[HSE06 with spin–orbit coupling] MgCd3O4 (Cmmm): undoped electrical conductivity over relaxation time at 900 K = 0.0032 ×10¹⁸ per Ω m s
[r2SCAN] BaGe(AsO4)2 (No. 12): optical dielectric constant = 3.11, lattice contribution to the permittivity ε_latt = 6.93, optical refractive index = 1.76, birefringence δ = 0.035, reflectivity below the band gap = 0.076, optical polarizability = 16.6 Å³ per formula unit
[HSE06] AgSb2F12 (No. 2), Sb(3d5/2) photoemission peak: core-electron binding energy (CEBE) measured from the VB top = 524.84 eV
[r2SCAN] Y3(BO3)S3 (P-1), at 600 K: phononic part of the thermal conductivity = 1.7 W/m-K, κL (isotopically pure) = 1.7 W/m-K, lattice thermal conductivity κL for 100 nm grains = 1.5 W/m-K, lattice contribution to the thermal diffusivity = 0.75 mm²/s, isochoric heat capacity per unit volume = 2.32 MJ/(m³ K), Cv-weighted anharmonic phonon linewidth as % of frequency = 4.6